Simulation summary

Q: What does PBE0-D3(BJ) on r2SCAN+rVV10 geometries give for the reaction P=O + H2O → P(OH)-OH of one molecule with one P=O bond in BPSG (Si28B6P4O75 model, Si:B:P = 14:3:2) (at one 1.45 Å bond chosen for a low-energy saddle point, where the P under attack has 4 O neighbours and the O of the double bond has 1 P) (remark: the glass is a bond-switching model; the highest of 2 saddles; a higher saddle may lie on the way)?
A: The calculated supercell bandgap at the Γ point in the transition state is 7.74 eV.

Q: What does r2SCAN+rVV10 give for the reaction Si-O + H2 → Si-H + H-O of one molecule with one Si-O bond in amorphous SiOCN with 11% H (modelled as Si40O40N18C10H14) (at one 1.67 Å bond picked for a low transition state, with the attacked Si bonded to 3 O and 1 C, and the leaving O to 2 Si at an angle of 158° to the bond) (remark: the glass is a bond-switching model)?
A: The calculated band gap at Γ of the host cell before the molecule is added is 4.68 eV, the calculated Eg(Γ) of the cell in the reactant complex is 4.77 eV and the calculated product-state energy gap of the cell at the Gamma point is 4.72 eV.

Q: What does PBE0-D3(BJ) on r2SCAN+rVV10 geometries give for the reaction Si-O + H2O → Si-OH + H-O of one molecule with one Si-O bond in methyl-terminated OSG (SiCOH) with Me/Si ≈ 0.33 (Si30C10O55H30 cell) (at a typical Si–O–Si linkage of 145°, breaking bond 1.6 Å, target Si bonded to 4 O, leaving O to 2 Si) (remark: the glass is a bond-switching model)?
A: The calculated band gap at Γ of the host cell before the molecule is added is 7.95 eV, the calculated Eg(Γ) of the cell in the reactant complex is 7.70 eV, the calculated supercell bandgap at the Γ point in the transition state is 7.73 eV and the calculated product-state energy gap of the cell at the Gamma point is 7.72 eV.

Task: estimate the PBE0-D3(BJ) on r2SCAN+rVV10 geometries result for the reaction Si-O + H2 → Si-H + H-O of one molecule with one Si-O bond in Si27C18O45H54 model of porous organosilicate glass (SiCOH) with two methyls for every three silicon atoms (at one Si–O–Si bridge of 128° chosen for a low-energy transition state and product, scissile bond 1.64 Å, 3 O and 1 C around the attacked Si, 2 Si around the leaving O) (remark: the glass is a bond-switching model).
Answer: calculated band gap at Γ of the host cell before the molecule is added 7.82 eV, calculated Eg(Γ) of the cell in the reactant complex 7.84 eV, calculated supercell bandgap at the Γ point in the transition state 6.62 eV and calculated product-state energy gap of the cell at the Gamma point 7.47 eV

Task: estimate the PBE0-D3(BJ) on r2SCAN+rVV10 geometries result for the reaction Si-O + HF → Si-F + H-O of one molecule with one Si-O bond in Hf2Si2O5N2 with an amorphous structure (at one 1.59 Å bond picked as typical, with the attacked Si bonded to 2 O and 2 N, and the leaving O to 1 Si and 1 Hf at an angle of 171° to the bond) (remark: a learned potential made the glass).
Answer: calculated band gap at Γ of the host cell before the molecule is added 4.85 eV and calculated Eg(Γ) of the cell in the reactant complex 4.83 eV

Q: What does PBE0-D3(BJ) on r2SCAN+rVV10 geometries give for the reaction Si-N + HBr → Si-Br + H-N of one molecule with one Si-N bond in a-SiCN:H with 39 at.% H (modeled as Si36N22C28H54) (one representative 1.76 Å bond forming Si–N–Si angles of 106° and 117°, with 1 H, 1 N and 2 C ligands on the attacked Si and 3 Si on the leaving N) (remark: the glass is a bond-switching model)?
A: The calculated band gap at Γ of the host cell before the molecule is added is 5.49 eV, the calculated Eg(Γ) of the cell in the reactant complex is 5.47 eV and the calculated product-state energy gap of the cell at the Gamma point is 5.58 eV.

Q: What does PBE0-D3(BJ) on r2SCAN+rVV10 geometries give for the reaction Si-O + H2 → Si-H + H-O of one molecule with one Si-O bond in SiO2 with an amorphous structure (single 1.65 Å bond picked for low TS energy, attacked Si 4-fold coordinated by O, leaving O 2-fold coordinated by Si, bond angle at that O 157°) (remark: a learned potential made the glass)?
A: The calculated band gap at Γ of the host cell before the molecule is added is 8.25 eV, the calculated Eg(Γ) of the cell in the reactant complex is 8.29 eV, the calculated supercell bandgap at the Γ point in the transition state is 7.97 eV and the calculated product-state energy gap of the cell at the Gamma point is 8.19 eV.

Task: estimate the r2SCAN+rVV10 result for the reaction Ta-O + NH3 → Ta-NH2 + H-O of one molecule with one Ta-O bond in Ta2O5 with an amorphous structure (single 2.04 Å bond picked for low TS energy, attacked Ta 6-fold coordinated by O, leaving O 2-fold coordinated by Ta, bond angle at that O 110°) (remark: a learned potential made the glass).
Answer: calculated band gap at Γ of the host cell before the molecule is added 3.69 eV and calculated Eg(Γ) of the cell in the reactant complex 3.63 eV